{"formula": "hexagonal Ti3Mo3Ge2Si", "sg": "P-62m, hexagonal", "case": "[0001] axis strained uniaxially by -2%", "xc": "PET-MAD-S 1.6 (machine-learned potential)", "lowest Γ-point phonon frequency excluding acoustic modes (imaginary reported as negative) [cm^-1]": 131.4}
{"formula": "TaPt5", "sg": "C2/m", "case": "+3% biaxial strain in the (001) plane", "xc": "GGA-PBEsol", "average DOS within approximately ±0.2 eV of the Fermi level [states/eV per atom]": 0.685, "E_strained − E_unstrained [meV atom⁻¹]": 29.95, "mean in-plane normal stress in the tension-positive convention [GPa]": 10.00}